Computed values

At the r²SCAN level, Li<sub>2</sub>InGaSn<sub>2</sub> in P-4m2, #115 shows a net magnetization of 0.00 μB per atom. At the r²SCAN+rVV10 level, bismuth oxysulfide in C2/m, #12 shows a ΔE<sub>f</sub> of -1.11 eV/atom. At the r²SCAN level, Rb3BiF6 in R-3 shows a r2SCAN electronic dielectric constant of 2.05. At the r²SCAN+rVV10 level, α-PtO2 in P-3m1 shows a D<sub>calc</sub> of 11.10 g/cc, an energy above the convex hull of competing phases of 69 meV atom⁻¹ and a cohesive energy of the solid of 4.54 eV/atom. As measured, it has a density of 10.2 g/cm³. According to r²SCAN, LiThIrSn in F-43m, #216 has a D<sub>calc</sub> of 11.37 g/cc, an energy above the convex hull of competing phases of 88 meV atom⁻¹ and a cohesive energy of the solid of 5.20 eV/atom. At the r²SCAN level, Nd3Pd3Bi4 in P-4m2 shows a D<sub>calc</sub> of 9.93 g/cc, an energy above the convex hull of competing phases of 101 meV atom⁻¹ and a density of states at the Fermi level of 0.31 per eV per atom. According to r²SCAN, RbUF4 in Pbcm has a ΔE<sub>f</sub> of -3.65 eV/atom. According to HSE, AlSiSe in R-3m, #166 has a calculated E<sub>g</sub>^dir of 2.35 eV.